Crystal; Symmetry; Case; Method; Result
LiZnP; F-43m; +2% biaxial strain in the (001) plane, other dimensions held; DFT (PBEsol); "lowest optical phonon at the zone centre (negative if imaginary) 216.8 cm⁻¹; mean electronic relative permittivity 10.24; long-wavelength refractive index (mean over directions) 3.200"
Se2 Sr1; I4/mcm; -; DFT (PBEsol); "lowest optical phonon at the zone centre (negative if imaginary) -34.10 cm⁻¹; mean electronic relative permittivity 7.621; long-wavelength refractive index (mean over directions) 2.761"
ordered Sc0.25Al0.75N; P3m1; under 4 GPa; DFT (PBEsol); "lowest optical phonon at the zone centre (negative if imaginary) 118.1 cm⁻¹; mean electronic relative permittivity 5.306; long-wavelength refractive index (mean over directions) 2.304; birefringence (extraordinary less ordinary index) -0.007"
PbHgSSe; P4/mmm; -; PET-OMat-S (machine-learned potential); lowest optical phonon at the zone centre (negative if imaginary) -44.58 cm⁻¹